First-principles data

[r2SCAN+D4] AlBP2 in Pmn21, Zn substituting for Al, 1 in 8 (remark: doubtful): total magnetic moment per cell = 0.259 μ_B, largest local spin magnetic moment μ_spin = 0.022 μ_B
[SOGGA] LiTlZnSe2 in C2/m, neutral Tl antisite on the Zn site (Tl_Zn), 30-site supercell (remark: doubtful): total magnetic moment per cell = 0.332 μ_B, largest local spin magnetic moment μ_spin = 0.046 μ_B